Calculated properties

formula, space group, method, mean distance from the Se site to its 4 nearest neighbours [Å]
MgZn7Se8, Pm, DFT-PBEsol, 2.460
MgZn4CdSe6, C2, DFT-PBEsol, 2.498